Calculated properties

Compound; Space group; Method; Heat of formation [eV per atom]
ScPd₂Zn; P4/mmm, no. 123; GGA-PBEsol; -0.72